Computed values

With HLE16, we obtain for orthorhombic RbAu2As (space group Cmcm) a hole mass (harmonic mean over directions) of 1.002 m_e.
With PBEsol, we obtain for wurtzite ZnSe (space group P63mc) (-0.75% uniaxial strain along [1-100]) a hole mass (harmonic mean over directions) of 0.277 m_e, an energy relative to the unstrained cell of 0.305 meV/atom and a uniaxial stress, positive in tension of -0.581 GPa. As measured, unstrained ZnSe (F-43m) has a hole mass of 0.6 m_e (density-of-states).
With PBEsol, we obtain for β-NaFeO2-type MgSiN2 a hole mass (harmonic mean over directions) of 1.404 m_e and a median energy of the optical transitions of 8.736 eV.
With TM, we obtain for Mg3N2 (space group P-3m1) (+3% biaxial strain in the (11-20) plane, other dimensions held) a hole mass (harmonic mean over directions) of 0.343 m_e, an energy relative to the unstrained cell of 15.27 meV/atom and a mean in-plane stress, positive in tension of 6.881 GPa.
Calculations on orthorhombic Ba3Ti2O7 (space group Imm2) with r²SCAN-L (remark: doubtful) yield a hole mass (harmonic mean over directions) of 6.499 m_e.
Calculations on KNa4Br5 (space group Immm) with mBEEF yield a hole mass (harmonic mean over directions) of 1.470 m_e.
Calculations on triclinic C22H10Cl4N2 (space group P-1) (at 2 GPa) with PBEsol+D3(BJ) (remark: doubtful) yield a hole mass (harmonic mean over directions) of 1.757 m_e.
Calculations on monoclinic MgZnTiO4 (space group Cm) with AM05 yield a hole mass (harmonic mean over directions) of 1.037 m_e.